DFT results

| Compound | Symmetry | Functional | Remark | Result | measured |
|---|---|---|---|---|---|
| ZrSbP3O12 | R3c | HSE | - | electronic permittivity 2.67; refractive index 1.64; birefringence 0.024; reflectance below the gap 0.058; electronic polarisability 20.9 Å³ per formula unit | - |
| InYO3 | P63/mmc | HSE | - | electronic permittivity 3.76; refractive index 1.94; birefringence 0.012; reflectance below the gap 0.102; electronic polarisability 8.08 Å³ per formula unit | - |
| Al4InAgSe8 | C2 | r2SCAN and r2SCAN+rVV10 | - | electronic permittivity 6.01; ionic permittivity 2.82; refractive index 2.45; birefringence 0.027; reflectance below the gap 0.177; electronic polarisability 52.7 Å³ per formula unit | - |
| RbIO2F2 | Pca21 | HSE | - | electronic permittivity 2.48; refractive index 1.57; birefringence 0.041; reflectance below the gap 0.050; electronic polarisability 8.96 Å³ per formula unit | - |
| ZnNaP | P4/nmm | r²SCAN | - | electronic permittivity 7.87; ionic permittivity 7.82; refractive index 2.80; birefringence 0.457; reflectance below the gap 0.225; electronic polarisability 9.26 Å³ per formula unit | - |
| La3Y5O12 | P1 | HSE | - | electronic permittivity 3.64; refractive index 1.91; birefringence 0.003; reflectance below the gap 0.097; electronic polarisability 36.2 Å³ per formula unit | - |
| BaFe2Se4O12 | P2/c | HSE | - | electronic permittivity 3.62; refractive index 1.90; birefringence 0.141; reflectance below the gap 0.097; electronic polarisability 31.4 Å³ per formula unit | - |
| VBr3 | P-1 | r2SCAN+U+rVV10 and HSE06 | - | electronic permittivity 4.32; ionic permittivity 2.05; refractive index 2.08; birefringence 0.263; reflectance below the gap 0.123; electronic polarisability 13.8 Å³ per formula unit | - |
| hexagonal NiTlF3 | - | r2SCAN+U and HSE06 | - | electronic permittivity 3.14; ionic permittivity 11.4; refractive index 1.77; birefringence 0.004; reflectance below the gap 0.078; electronic polarisability 7.05 Å³ per formula unit | - |
| C8H6CdClN3O3S | P21 | r2SCAN and r2SCAN+rVV10 | - | electronic permittivity 2.94; ionic permittivity 1.55; refractive index 1.71; birefringence 0.210; reflectance below the gap 0.069; electronic polarisability 24.3 Å³ per formula unit | - |
| α-CrF4 | - | HSE | - | electronic permittivity 2.58; refractive index 1.61; birefringence 0.008; reflectance below the gap 0.054; electronic polarisability 4.90 Å³ per formula unit | - |
| PtMnSbO6 | Pc | HSE | - | electronic permittivity 5.89; refractive index 2.43; birefringence 0.211; reflectance below the gap 0.173; electronic polarisability 14.6 Å³ per formula unit | - |
| ZnMgCuF6 | P42nm | HSE | - | electronic permittivity 2.23; refractive index 1.49; birefringence 0.011; reflectance below the gap 0.039; electronic polarisability 6.99 Å³ per formula unit | - |
| hexagonal ZnLiSb | P63mc | r²SCAN | - | electronic permittivity 14.4; ionic permittivity 11.7; refractive index 3.80; birefringence 0.156; reflectance below the gap 0.340; electronic polarisability 11.8 Å³ per formula unit | - |
| SnMg2SiN4 | I-42m | HSE | - | electronic permittivity 4.74; refractive index 2.18; birefringence 0.162; reflectance below the gap 0.137; electronic polarisability 12.8 Å³ per formula unit | - |
| WScN3 | P21/m | r²SCAN | - | electronic permittivity 7.47; ionic permittivity 12.6; refractive index 2.73; birefringence 0.270; reflectance below the gap 0.216; electronic polarisability 11.3 Å³ per formula unit | - |
| Cr2GaRbO8 | C2/m | HSE | - | electronic permittivity 3.10; refractive index 1.76; birefringence 0.123; reflectance below the gap 0.076; electronic polarisability 18.4 Å³ per formula unit | - |
| RbW3Cl9 | P-3 | HSE | - | electronic permittivity 3.79; refractive index 1.95; birefringence 0.006; reflectance below the gap 0.103; electronic polarisability 39.2 Å³ per formula unit | - |
| Y3MoO7 | C2221 | HSE | - | electronic permittivity 4.42; refractive index 2.10; birefringence 0.048; reflectance below the gap 0.126; electronic polarisability 18.3 Å³ per formula unit | - |
| scheelite-type MoPbO4 | - | HSE | - | electronic permittivity 4.63; refractive index 2.15; birefringence 0.073; reflectance below the gap 0.134; electronic polarisability 11.7 Å³ per formula unit | refractive index 2.39 (at 633 nm), size of the birefringence 0.122 (wulfenite, at 589 nm) |
| PbBi2Nb2O9 | I4/mmm | r²SCAN | has imaginary modes | electronic permittivity 6.45; refractive index 2.54; birefringence 0.138; reflectance below the gap 0.189; electronic polarisability 29.1 Å³ per formula unit; highest polar longitudinal frequency 786 cm-1 | - |
| SnHgRb2Te4 | I-42m | HSE | - | electronic permittivity 7.05; refractive index 2.65; birefringence 0.532; reflectance below the gap 0.205; electronic polarisability 45.7 Å³ per formula unit | - |
| orthorhombic CsH2AsO4 | - | r²SCAN | - | electronic permittivity 2.41; ionic permittivity 3.67; refractive index 1.55; birefringence 0.031; reflectance below the gap 0.047; electronic polarisability 9.79 Å³ per formula unit | CsH2AsO4 (I-42d): refractive index 1.6027 (single crystal, at 347.2 nm, in the basal plane, 298 K) |
| Mn2CaSi4O12 | P1 | HSE | - | electronic permittivity 3.23; refractive index 1.80; birefringence 0.138; reflectance below the gap 0.081; electronic polarisability 22.0 Å³ per formula unit | - |